Computed values

[ωB97M-V//ωB97X-D3(BJ)] ion-pair production in the gas phase (e + RuCl2Br → RuClBr⁺ + Cl⁻ + e) (remark: not checked against measurements): thermodynamic threshold energy at 0 K = 8.38 eV
[B2GP-PLYP-D3(BJ)//ωB97X-D3(BJ)] dissociative electron attachment to gas-phase NbOCl yielding Cl⁻ and NbO (remark: not checked against measurements): thermodynamic threshold energy at 0 K = 1.00 eV
[PBE0-D3(BJ)//ωB97X-D3(BJ)] gas-phase dissociative electron attachment e⁻ + La(tBu)Cl2 → La(tBu)Cl⁻ (rearranged) + Cl (remark: not checked against measurements): thermodynamic threshold energy at 0 K = 4.50 eV
[CCSD(T)//ωB97X-D3(BJ)] gas-phase dissociative ionization e⁻ + Ga(acac) → Ga⁺ + acac + 2 e⁻, acac: acetylacetonato (remark: not checked against measurements): thermodynamic threshold energy at 0 K = 10.30 eV
[CCSD(T)//ωB97X-D3(BJ)] the gas-phase dissociative ionization e⁻ + LaO(OH) → La(OH)⁺ + O + 2 e⁻ (remark: not checked against measurements): thermodynamic threshold energy at 0 K = 12.67 eV
[ωB97M-V//ωB97X-D3(BJ)] ion-pair production in the gas phase (e + ReOCl2 → ReOCl⁺ + Cl⁻ + e) (remark: not checked against measurements): thermodynamic threshold energy at 0 K = 9.82 eV
[PBE0-D3(BJ)//ωB97X-D3(BJ)] gas-phase dissociative ionization e⁻ + aniline → C6H6N (SMILES [NH]c1ccccc1) + H⁺ + 2 e⁻: thermodynamic threshold energy at 0 K = 17.42 eV
[ωB97M-V//ωB97X-D3(BJ)] gas-phase ion-pair formation e⁻ + guan → CH3CHNC(N(CH3)2)NCH(CH3)2⁺ + CH3⁻ + e⁻, parent molecule: the neutral radical of the N,N'-diisopropyl-2-dimethylamidoguanidinato ligand (remark: not checked against measurements): thermodynamic threshold energy at 0 K = 8.16 eV
[CCSD(T)//ωB97X-D3(BJ)] the gas-phase dissociative electron attachment e⁻ + ReF2 → ReF + F⁻ (remark: not checked against measurements; a ground state's spin is unsure): thermodynamic threshold energy at 0 K = 1.99 eV
[CCSD(T)//ωB97X-D3(BJ)] gas-phase ion-pair formation e⁻ + Si(iBu)F2 → Si(iBu)F⁺ + F⁻ + e⁻ (remark: not checked against measurements): thermodynamic threshold energy at 0 K = 10.12 eV
[PBE0-D3(BJ)//ωB97X-D3(BJ)] gas-phase dissociative ionization e⁻ + Si(CH2SiMe3)(OMe)3 → Si(OMe)3⁺ + CH2SiMe3 + 2 e⁻ (remark: not checked against measurements): thermodynamic threshold energy at 0 K = 10.23 eV
[PBE0-D3(BJ)//ωB97X-D3(BJ)] gas-phase dissociative ionization e⁻ + AlMe(NCO) → Al(NCO) + CH3⁺ + 2 e⁻ (remark: not checked against measurements): thermodynamic threshold energy at 0 K = 11.62 eV
[ωB97M-V//ωB97X-D3(BJ)] gas-phase dissociative attachment (e + WO(NH2) → NH2 + WO⁻) (remark: not checked against measurements): thermodynamic threshold energy at 0 K = 2.86 eV
[CCSD(T)//ωB97X-D3(BJ)] reaction RuF2(NH2)(g) + e⁻ → RuF2⁻(g) + NH2⁺(g) + e⁻ (remark: not checked against measurements; a ground state's spin is unsure): thermodynamic threshold energy at 0 K = 11.18 eV
[B2GP-PLYP-D3(BJ)//ωB97X-D3(BJ)] AgS(g) + e⁻ → Ag⁻(g) + S(g) (remark: not checked against measurements): thermodynamic threshold energy at 0 K = 1.07 eV
[PBE0-D3(BJ)//ωB97X-D3(BJ)] gas-phase negative ion formation via e⁻ + TeH(SH) → Te(SH)⁻ + H (remark: not checked against measurements): thermodynamic threshold energy at 0 K = 0.54 eV
[B2GP-PLYP-D3(BJ)//ωB97X-D3(BJ)] dissociative electron attachment to gas-phase SiFClBrI yielding Cl⁻ and SiFBrI (remark: not checked against measurements): thermodynamic threshold energy at 0 K = 1.02 eV
[r2SCAN-D4//ωB97X-D3(BJ)] gas-phase dissociative electron attachment e⁻ + Hf(OMe)4(OH2) → Hf(OMe)3(OH2) + OCH3⁻ (remark: not checked against measurements): thermodynamic threshold energy at 0 K = 3.54 eV
[ωB97M-V//ωB97X-D3(BJ)] gas-phase electron-impact dissociative ionization (CuI)2 + e⁻ → CuI⁺ + CuI + 2e⁻ (remark: not checked against measurements; includes a large, rough spin-orbit shift): thermodynamic threshold energy at 0 K = 11.08 eV
[r2SCAN-D4//ωB97X-D3(BJ)] the gas-phase ion-pair formation e⁻ + TaEtCl2 → TaEtCl⁺ (rearranged) + Cl⁻ + e⁻ (remark: not checked against measurements; a ground state's spin is unsure): thermodynamic threshold energy at 0 K = 8.09 eV
[r2SCAN-D4//ωB97X-D3(BJ)] ion-pair production in the gas phase (e + TaF4(NH2) → TaF3(NH2)⁺ + F⁻ + e) (remark: not checked against measurements): thermodynamic threshold energy at 0 K = 9.73 eV
[r2SCAN-D4//ωB97X-D3(BJ)] gas-phase dissociative ionization e⁻ + ZnEt(NHtBu) → ZnEt + NHtBu⁺ (rearranged) + 2 e⁻ (remark: not checked against measurements): thermodynamic threshold energy at 0 K = 8.15 eV
[r2SCAN-D4//ωB97X-D3(BJ)] gas-phase dissociative ionization e⁻ + Rh(C5Me5)(CO) → Rh(C5Me5) + CO⁺ + 2 e⁻ (remark: not checked against measurements; a ground state's spin is unsure): thermodynamic threshold energy at 0 K = 16.33 eV
[ωB97M-V//ωB97X-D3(BJ)] gas-phase dissociative electron attachment e⁻ + SbHMe → SbMe + H⁻ (remark: not checked against measurements): thermodynamic threshold energy at 0 K = 1.87 eV